DFT results

In₄Al₃As₂Sb₅ (space group R3m), +1% uniaxial strain along [0001] by HISS => calculated band gap 0.4 eV
wurtzite cadmium sulphide, +2.25% shear strain between [0001] and [1-100] by HSE06 => calculated band gap 2.0 eV [experiment: unstrained CdS (hexagonal, P63mc): band gap 2.42 eV]
Ca₄P₂IBr (space group P2/m) by LC-ωPBE => calculated band gap 7.0 eV
Cs₂PtS₂ (space group Immm) by MACE-MPA-0+D3(BJ) (machine-learned potential) => volume 28 Å³/atom
CsPbBr3 (space group R-3c), +3% biaxial strain in the (0001) plane by PBEsol => ΔE vs. the undeformed cell 6.486 meV per atom, average in-plane stress (tensile positive) 0.892 GPa
CBrN (space group Pmmn), at 4 GPa by LDA => volume 16 Å³/atom
SrMgNBr (space group R-3m) by r2SCAN+D3(BJ) (remark: doubtful: it includes the strain energy of another functional's geometry) => formation energy per atom -1.4 eV per atom
VReS₃Te (space group P3m1) by HSE06+D3(BJ) => B0 78 GPa